First-principles data

Calculations on the (11-20) surface of InAl₄P₄As [R3m] (film thickness 7.9 Å) with optB86b-vdW yield an E_vac − E_VBM of 5.7 eV.